When Y2AlInO6 in P21/c is calculated with r²SCAN+rVV10 (remark: doubtful), the hole mass (harmonic mean over directions) is 2.485 m_e.